Simulation summary

compound & case & functional & remark & log10 of net reaction events per site per second at 150 °C, disregarding competing reactions & log10 of net reaction events per site per second at 250 °C, disregarding competing reactions & log10 of net reaction events per site per second at 350 °C, disregarding competing reactions \\
\hline
bare W(110) & reaction [C5H7O2]* + Mo(C6H6)2 → [C5H7O2]Mo(C6H6)* + C6H6 at a full inhibitor layer of acetylacetone (enol) (bound by Hacac → C5H7O2* + ½ H2; 2.7 per nm²), 1.48 nm² cell, gas at 10 Pa & transition-state theory on r2SCAN+rVV10 & not checked against measurements; a spectator ligand has slipped on or left its metal; a structure isn't fully relaxed; from a constrained structure, not a true saddle; with estimated vibrations & -16.9 & -13.8 & -11.6 \\
amorphous HfO2 film surface with an areal OH density of 6.7/nm² & reaction [C2H4S2]H* + Hf(NMe2)4 → [C2H4S2]Hf(NMe2)3* + HNMe2 (Hf(NMe2)4 = tetrakis(dimethylamido)hafnium) at a full inhibitor layer of 1,2-ethanedithiol (bound by ethanedithiol + OH* → C2H5S2* + H2O; 3.3 per nm²), cell footprint 1.19 nm², gas pressure set to 10 Pa & transition-state theory on optB88-vdW//r2SCAN+rVV10 & not checked against measurements; one patch of a glass that a learned potential made; with estimated vibrations & 4.0 & 3.0 & 2.0 \\
α-cristobalite SiO2(101) with 4.9 Q³ silanols per nm² & reaction O-H* + Ru(tmm)(CO)3 → O-Ru(CO)3(tmm·H)* (Ru(tmm)(CO)3 = tricarbonyl(trimethylenemethane)ruthenium) at a full inhibitor layer of (dimethylamino)trimethylsilane (bound by SiMe3(NMe2) + H* → SiC3H9* + C2H7N; 2.5 per nm²), cell footprint 1.63 nm², gas pressure set to 10 Pa & transition-state theory on r2SCAN+rVV10 & not checked against measurements; from a constrained structure, not a true saddle; the product can fall back, so it assumes a further step that takes 1 s; with estimated vibrations & -24.7 & -22.7 & -21.3 \\
clean Cu(111) & reaction [C4H11O3Si]* + HfCp(NMe2)3 → NMe2* + [C4H11O3Si]Hf(C5H5)(NMe2)2* (HfCp(NMe2)3 = (cyclopentadienyl)tris(dimethylamido)hafnium) at a full inhibitor layer of butyltrihydroxysilane (bound by Si(nBu)(OH)3 → SiC4H11O3* + ½ H2; 5.4 per nm²), cell footprint 1.48 nm², gas pressure set to 10 Pa & transition-state theory on rev-vdW-DF2//r2SCAN+rVV10 & not checked against measurements; a surface atom is drawn up, over an unknown barrier; an inhibitor lifts off the surface, over an unknown barrier; from a constrained structure, not a true saddle; the final products' energy is unknown; the reference layer relaxed to a lower form; with estimated vibrations & -44.4 & -36.5 & -31.0 \\